DFT results

We ran HSE06 on r2SCAN geometries on a Zn atom (with a share of the trapped electrons; neighbours O at 2.01, 2.01 and 2.22 Å; nearest metal Ga at 2.48 Å; 3.75 Å from the defect) at interstitial H (charge -1; as a hydroxyl; nearest metals Ga at 2.4 Å, Ga at 2.5 Å, Zn at 2.8 Å, Ga at 2.9 Å and Ga at 3.1 Å) in am-InGaZnO4 (remark: such values missed their lab check; a learned potential made the glass; metals trap two of the electrons, and in HSE06 such forms are almost never as stable as charge +1) and found that its quadrupole coupling C_Q of ⁶⁷Zn is 28.0 MHz and its field-gradient asymmetry η is 0.74.